Computed values

AgBS2 [C2/c], (001) surface, 11.6 Å film by r2SCAN meta-GGA => γ_surf 0.3 J/m^2
Pd5NiGeSi2 [Amm2], (010) surface, 22.5 Å film by DFT (PBEsol) => work function 4.8 eV
Ge8S3Se4Te [Cm], P substitutional on Se (P_Se) (site 2 of 4), 1 in 12 by DFT (PBEsol) => cell length a 6.704 Å, cell parameter along the b axis 3.869 Å, lattice constant c 26.05 Å, mean distance between the dopant and its 6 nearest neighbours 2.616 Å, per-atom volume change ΔV/V0 -1.590 %
Ge6SSe4Te [P1], neutral Se vacancy (V_Se) (site 2 of 4), 24-atom cell, from the pure elements by DFT-LDA (remark: doubtful: it includes the strain energy of another functional's geometry) => E_f 2.3 eV
ordered MoP1.5As0.5 [Cm], (010) surface, 9.4 Å film by DFT (PBEsol) => work function 4.4 eV
Sn2PtS5Se [Cm] by rVV10 => computed minimum direct band gap 1.037 eV
Ca3FeN3 [Cmcm], (010) surface, 9.9 Å film by HSE06 hybrid DFT => total magnetic moment per atom 0.4 μ_B/atom
BaTeSe2 [C2/c], (001) surface, 3.6 Å film by HSE12 => computed energy gap 2.3 eV
SrNiGe3 [I4mm] by r2SCAN+SOC => near-Fermi-level density of states (DOS, window half-width ≈ 0.4 eV) 0.324 states/eV per atom
B2 TiRu [Pm-3m], Mg substitutional on Ru (Mg_Ru), 1 in 16 by optB88-vdW => near-Fermi-level density of states (DOS, window half-width ≈ 0.4 eV) 0.385 states/eV per atom
WSi5C5N [P1], far pair by DFT (PBEsol) => near-Fermi-level density of states (DOS, window half-width ≈ 0.4 eV) 0.444 states/eV per atom
SnGe11 [P1], Al substitutional on Ge (Al_Ge) (site 9 of 11), 1 in 33 by GFN1-xTB (tight binding) => near-Fermi-level density of states (DOS, window half-width ≈ 0.4 eV) 0.149 states/eV per atom
Hf2ZrIn3, (010)-oriented film, about 13 Å thick ({110} on the underlying tetragonal axes), with Sn for the outermost In by r2SCAN meta-GGA => work function 3.7 eV
In5GaP2Sb4 [Cm], neutral In vacancy (V_In) (site 1 of 5), 24-atom cell by r2SCAN meta-GGA => near-Fermi-level density of states (DOS, window half-width ≈ 0.4 eV) 0.167 states/eV per atom
Fe2AgS3 [P21/c], (010) surface, 9.2 Å film by HSE06 hybrid DFT => near-Fermi-level density of states (DOS, window half-width ≈ 0.2 eV) 0.172 states/eV per atom, spin polarization near the Fermi level 99.69 %, max. atomic spin moment ms 3.328 μ_B
RhPd4Zn5 [P4/mmm], Cd substitutional on Zn (Cd_Zn) (site 1 of 3), 1 in 20 by r2SCAN meta-GGA => cell length a 3.059 Å, lattice constant c 14.89 Å, mean distance between the dopant and its 8 nearest neighbours 2.707 Å, per-atom volume change ΔV/V0 1.165 %